According to transition-state theory with Eckart tunneling on ωB97M-V//ωB97X-D3(BJ), the gas-phase reaction Al(CH3)3 + SiH(OSiH3)3 → Al(Si(OSiH3)3)(CH3)2 + CH4 (second reactant: a molecular model of a hydride; surface modeled: silica) (remark: not checked against measurements) has a log10 of the rate constant in cm³ molecule⁻¹ s⁻¹ (100 °C, high-pressure limit) of -34.9, a log10 of the rate constant in cm³ molecule⁻¹ s⁻¹ (200 °C, high-pressure limit) of -30.7, a log10 of the rate constant in cm³ molecule⁻¹ s⁻¹ (300 °C, high-pressure limit) of -27.9 and a log10 of the rate constant in cm³ molecule⁻¹ s⁻¹ (400 °C, high-pressure limit) of -25.9.
According to transition-state theory with Eckart tunneling on ωB97M-V//ωB97X-D3(BJ), the gas-phase reaction HfCpCl3 + Si(NH2)4 → Hf(NHSi(NH2)3)Cl3 + CpH (second reactant: a molecular model of an amino group; surface modeled: silicon nitride) (remark: not checked against measurements; the pair has a much lower bound form, so the molecule may stay on the site instead; another of the model's groups binds in the highest saddle, which may lie too low) has a log10 of the rate constant in cm³ molecule⁻¹ s⁻¹ (100 °C, high-pressure limit) of -23.7, a log10 of the rate constant in cm³ molecule⁻¹ s⁻¹ (200 °C, high-pressure limit) of -22.2, a log10 of the rate constant in cm³ molecule⁻¹ s⁻¹ (300 °C, high-pressure limit) of -21.2 and a log10 of the rate constant in cm³ molecule⁻¹ s⁻¹ (400 °C, high-pressure limit) of -20.4.
According to transition-state theory with Eckart tunneling on CCSD(T)//ωB97X-D3(BJ), MoO2F2 + Si2H6 → MoO(SiH3O)(SiH3)F2 (addition, gas phase) (remark: not checked against measurements; may be far slower at low pressure; its basis overbinds saddles with such heavy atoms, so the barrier is probably too low) has a log10 of the rate constant in cm³ molecule⁻¹ s⁻¹ (100 °C, high-pressure limit) of -31.5, a log10 of the rate constant in cm³ molecule⁻¹ s⁻¹ (200 °C, high-pressure limit) of -27.9, a log10 of the rate constant in cm³ molecule⁻¹ s⁻¹ (300 °C, high-pressure limit) of -25.6 and a log10 of the rate constant in cm³ molecule⁻¹ s⁻¹ (400 °C, high-pressure limit) of -23.9.
According to transition-state theory with Eckart tunneling on PBE0-D3(BJ)//ωB97X-D3(BJ), the gas-phase reaction MoO2Br2 + HOSiH2OSiH2OH → MoO(OSiH2OSiH2OH)(OH)Br2 (second reactant: a molecular model of a pair of neighbouring silanols; surface modeled: silica) (remark: not checked against measurements; a proton relay through the neighboring OH wasn't searched, and can be far lower; another of the model's groups binds in the highest saddle, which may lie too low) has a log10 of the rate constant in cm³ molecule⁻¹ s⁻¹ (100 °C, high-pressure limit) of -21.4, a log10 of the rate constant in cm³ molecule⁻¹ s⁻¹ (200 °C, high-pressure limit) of -20.5, a log10 of the rate constant in cm³ molecule⁻¹ s⁻¹ (300 °C, high-pressure limit) of -19.9 and a log10 of the rate constant in cm³ molecule⁻¹ s⁻¹ (400 °C, high-pressure limit) of -19.4.
According to transition-state theory with Eckart tunneling on r2SCAN-D4//ωB97X-D3(BJ) (ωB97X-V for some structures), the bimolecular gas-phase exchange MoOF4 + Si2H6 → MoH(O)F3 + SiH3SiH2F (remark: not checked against measurements) has a log10 of the rate constant in cm³ molecule⁻¹ s⁻¹ (100 °C, high-pressure limit) of -25.6, a log10 of the rate constant in cm³ molecule⁻¹ s⁻¹ (200 °C, high-pressure limit) of -23.1, a log10 of the rate constant in cm³ molecule⁻¹ s⁻¹ (300 °C, high-pressure limit) of -21.5 and a log10 of the rate constant in cm³ molecule⁻¹ s⁻¹ (400 °C, high-pressure limit) of -20.3.
According to transition-state theory with Eckart tunneling on ωB97M-V//ωB97X-D3(BJ), the gas-phase abstraction Ru(EtCp)(dmpd) + H → Ru(cyclo[C(CHCH3)CHCHCHCH])(dmpd) + H2 (dmpd: 2,4-dimethylpentadienyl) (remark: not checked against measurements) has a log10 of the rate constant in cm³ molecule⁻¹ s⁻¹ (100 °C, high-pressure limit) of -14.3, a log10 of the rate constant in cm³ molecule⁻¹ s⁻¹ (200 °C, high-pressure limit) of -13.7, a log10 of the rate constant in cm³ molecule⁻¹ s⁻¹ (300 °C, high-pressure limit) of -13.2 and a log10 of the rate constant in cm³ molecule⁻¹ s⁻¹ (400 °C, high-pressure limit) of -12.8.
At the transition-state theory with Eckart tunneling on PBE0-D3(BJ)//ωB97X-D3(BJ) level, the gas-phase reaction Hf(CH3O)3Cp + cyclo[CH2SiH2CH2SiH2] → Hf(CH2SiH2CH2SiH2OCH3)(CH3O)2Cp (second reactant: a molecular model of a carbosilane ring of two Si; surface modeled: a low-k organosilicate) (remark: not checked against measurements) shows a log10 of the rate constant in cm³ molecule⁻¹ s⁻¹ (100 °C, high-pressure limit) of -24.2, a log10 of the rate constant in cm³ molecule⁻¹ s⁻¹ (200 °C, high-pressure limit) of -22.7, a log10 of the rate constant in cm³ molecule⁻¹ s⁻¹ (300 °C, high-pressure limit) of -21.6 and a log10 of the rate constant in cm³ molecule⁻¹ s⁻¹ (400 °C, high-pressure limit) of -20.9.
At the transition-state theory with Eckart tunneling on ωB97M-V//ωB97X-D3(BJ) level, the gas-phase oxidative addition of HCl to RhCl(PF3)2 to form RhHCl2(PF3)2 (remark: this method missed its lab check on rates; overstated, as the saddle lies below the reactants; may be far slower at low pressure) shows a log10 of the rate constant in cm³ molecule⁻¹ s⁻¹ (100 °C, high-pressure limit) of -12.5, a log10 of the rate constant in cm³ molecule⁻¹ s⁻¹ (200 °C, high-pressure limit) of -12.6, a log10 of the rate constant in cm³ molecule⁻¹ s⁻¹ (300 °C, high-pressure limit) of -12.7 and a log10 of the rate constant in cm³ molecule⁻¹ s⁻¹ (400 °C, high-pressure limit) of -12.7.
According to transition-state theory with Eckart tunneling on PW6B95-D3(BJ)//ωB97X-D3(BJ), the gas-phase abstraction Si(CH3)3(N(CH3)2) + CH3 → Si(CH3)3(N(CH2)(CH3)) + CH4 has a log10 of the rate constant in cm³ molecule⁻¹ s⁻¹ (100 °C, high-pressure limit) of -15.5, a log10 of the rate constant in cm³ molecule⁻¹ s⁻¹ (200 °C, high-pressure limit) of -15.0, a log10 of the rate constant in cm³ molecule⁻¹ s⁻¹ (300 °C, high-pressure limit) of -14.6 and a log10 of the rate constant in cm³ molecule⁻¹ s⁻¹ (400 °C, high-pressure limit) of -14.3.
According to transition-state theory with Eckart tunneling on PW6B95-D3(BJ)//ωB97X-D3(BJ), the gas-phase reaction Rh(CH2CHCH2)3 + N2H4 → Rh(CH2CHCH2)2(NH2NH) + CH3CHCH2 (remark: the same calculation in ωB97M-V missed its lab check on rates) has a log10 of the rate constant in cm³ molecule⁻¹ s⁻¹ (100 °C, high-pressure limit) of -24.6, a log10 of the rate constant in cm³ molecule⁻¹ s⁻¹ (200 °C, high-pressure limit) of -22.7, a log10 of the rate constant in cm³ molecule⁻¹ s⁻¹ (300 °C, high-pressure limit) of -21.3 and a log10 of the rate constant in cm³ molecule⁻¹ s⁻¹ (400 °C, high-pressure limit) of -20.3.
At the transition-state theory with Eckart tunneling on r2SCAN-D4//ωB97X-D3(BJ) level, the gas-phase reaction MoOF4 + Si(OCH3)(OSiH3)3 → MoO(OSi(OSiH3)3)F3 + CH3F (second reactant: a molecular model of a methoxy group; surface modeled: silica) (remark: not checked against measurements) shows a log10 of the rate constant in cm³ molecule⁻¹ s⁻¹ (100 °C, high-pressure limit) of -41.0, a log10 of the rate constant in cm³ molecule⁻¹ s⁻¹ (200 °C, high-pressure limit) of -35.7, a log10 of the rate constant in cm³ molecule⁻¹ s⁻¹ (300 °C, high-pressure limit) of -32.2 and a log10 of the rate constant in cm³ molecule⁻¹ s⁻¹ (400 °C, high-pressure limit) of -29.7.
According to transition-state theory with Eckart tunneling on CCSD(T)//ωB97X-D3(BJ), the gas-phase reaction HF + Si(NH2)4 → NH3 + SiF(NH2)3 (second reactant: a molecular model of an amino group; surface modeled: silicon nitride) (remark: not checked against measurements; part of the path wasn't followed, so the barrier may be higher; overstated, as the saddle lies below the reactants) has a log10 of the rate constant in cm³ molecule⁻¹ s⁻¹ (100 °C, high-pressure limit) of -15.5, a log10 of the rate constant in cm³ molecule⁻¹ s⁻¹ (200 °C, high-pressure limit) of -15.0, a log10 of the rate constant in cm³ molecule⁻¹ s⁻¹ (300 °C, high-pressure limit) of -14.7 and a log10 of the rate constant in cm³ molecule⁻¹ s⁻¹ (400 °C, high-pressure limit) of -14.4.
At the transition-state theory with Eckart tunneling on PBE0-D3(BJ)//ωB97X-D3(BJ) level, the gas-phase reaction Hf(CH3O)(MeCp)2(CH3) + Si(OH)(NH2)3 → Hf(OSi(NH2)3)(MeCp)2(CH3) + CH3OH (second reactant: a molecular model of a silanol on nitride; surface modeled: silicon nitride) (remark: not checked against measurements; overstated, as the saddle lies below the reactants) shows a log10 of the rate constant in cm³ molecule⁻¹ s⁻¹ (100 °C, high-pressure limit) of -16.1, a log10 of the rate constant in cm³ molecule⁻¹ s⁻¹ (200 °C, high-pressure limit) of -16.4, a log10 of the rate constant in cm³ molecule⁻¹ s⁻¹ (300 °C, high-pressure limit) of -16.6 and a log10 of the rate constant in cm³ molecule⁻¹ s⁻¹ (400 °C, high-pressure limit) of -16.7.
At the transition-state theory with Eckart tunneling on ωB97M-V//ωB97X-D3(BJ) level, the gas-phase reaction Ru(C2H5)Cp(CO)2 + Si(OH)(NH2)3 → Ru(OSi(NH2)3)Cp(CO)2 + C2H6 (second reactant: a molecular model of a silanol on nitride; surface modeled: silicon nitride) (remark: not checked against measurements) shows a log10 of the rate constant in cm³ molecule⁻¹ s⁻¹ (100 °C, high-pressure limit) of -44.2, a log10 of the rate constant in cm³ molecule⁻¹ s⁻¹ (200 °C, high-pressure limit) of -38.4, a log10 of the rate constant in cm³ molecule⁻¹ s⁻¹ (300 °C, high-pressure limit) of -34.5 and a log10 of the rate constant in cm³ molecule⁻¹ s⁻¹ (400 °C, high-pressure limit) of -31.8.
At the transition-state theory with Eckart tunneling on PBE0-D3(BJ)//ωB97X-D3(BJ) level, the bimolecular gas-phase exchange IrCl(CO)3 + Zn(C2H5)2 → Ir(C2H5)(CO)3 + Zn(C2H5)Cl (remark: not checked against measurements; overstated, as the saddle lies below the reactants) shows a log10 of the rate constant in cm³ molecule⁻¹ s⁻¹ (100 °C, high-pressure limit) of -14.2, a log10 of the rate constant in cm³ molecule⁻¹ s⁻¹ (200 °C, high-pressure limit) of -14.6, a log10 of the rate constant in cm³ molecule⁻¹ s⁻¹ (300 °C, high-pressure limit) of -14.8 and a log10 of the rate constant in cm³ molecule⁻¹ s⁻¹ (400 °C, high-pressure limit) of -15.0.
At the transition-state theory with Eckart tunneling on ωB97M-V//ωB97X-D3(BJ) level, the gas-phase reaction Hf(CH3O)3Cp + Si(OH)(NH2)3 → Hf(OSi(NH2)3)(CH3O)3 + CpH (second reactant: a molecular model of a silanol on nitride; surface modeled: silicon nitride) (remark: not checked against measurements; another of the model's groups binds in the highest saddle, which may lie too low) shows a log10 of the rate constant in cm³ molecule⁻¹ s⁻¹ (100 °C, high-pressure limit) of -18.8, a log10 of the rate constant in cm³ molecule⁻¹ s⁻¹ (200 °C, high-pressure limit) of -18.5, a log10 of the rate constant in cm³ molecule⁻¹ s⁻¹ (300 °C, high-pressure limit) of -18.3 and a log10 of the rate constant in cm³ molecule⁻¹ s⁻¹ (400 °C, high-pressure limit) of -18.1.